Simulation summary

[vdW-DF-cx] tetragonal InZn (I41/amd, no. 141): cell volume per atom = 20.2 Å³/atom
[HSE06] rhombohedral In4AlPSb4 (R3m, no. 160): cell volume per atom = 31.9 Å³/atom